Q: What does SOGGA11 give for Pt₃V₂Zn (space group P4/mmm, #123)?
A: The N(E) within ~0.2 eV of EF is 0.647 states/eV per atom.

Q: What does SevenNet-0 (machine-learned potential) give for Mn2IrRu2PtAl2 (space group P-4m2)?
A: The second-order elastic constant C44 is 57.03 GPa, the VRH Poisson's ratio is 0.413, the polycrystalline longitudinal sound velocity is 4.996 km/s, the transverse elastic wave velocity in the polycrystal is 1.923 km/s and the Debye temperature (elastic) is 270.1 K.

Task: estimate the DFT (LDA) result for Co₂Ru₅ (space group C2/m, #12) (120° spin-spiral state).
Answer: N(E) within ~0.4 eV of EF 1.359 states/eV per atom, maximum atom-resolved spin moment 0.469 Bohr magnetons and E − E(parallel-spin start) 74.96 meV per Co atom

Task: estimate the PET-MAD-S 1.6 (machine-learned potential) result for BCSc₆ (space group P2/m, #10) (ε_biax = -0.8% in the (001) plane).
Answer: E(ε) − E(0) 1.271 meV/atom and average in-plane normal stress (+ tensile, − compressive) -1.256 GPa

Q: What does DFT-PBEsol give for Cu₄La₂Mg₄Nd (space group Immm, #71)?
A: The formation energy from the elements is -0.09 eV per atom.

Q: What does DFT-PBEsol give for Br₅ClCs₂Zr (space group I4mm, #107)?
A: The formation energy from the elements is -1.89 eV per atom.

Q: What does DFT-r2SCAN give for Nb₂TaW₅ (space group Fmmm, #69)?
A: The average volume per atom is 16.6 Å3/atom.

Q: What does DFT-HSE06 give for FO₂Pd (space group C222₁, #20)?
A: The formation energy from the elements is -0.35 eV per atom.

Task: estimate the r2SCAN+rVV10 result for Sc2NbSbO8 (space group Cmmm).
Answer: average volume per atom 11.9 Å3/atom

Task: estimate the WC+SOC result for ordered LaCuAl₀.₅In₀.₅Ga₂ (space group Pmm2, #25) (ε_biax = +0.75% in the (100) plane).
Answer: N(E) within ~0.2 eV of EF 0.292 states/eV per atom

Task: estimate the DFT (LDA) result for CsKPdSi₂ (space group P3m1, #156) (lattice fixed to that of CsRbPdSi₂).
Answer: second-order elastic constant C33 174.1 GPa, second-order elastic constant C44 1.37 GPa and VRH Poisson's ratio 0.310

Q: What does TASK give for CaO?
A: The median energy of optical excitations is 10.90 eV.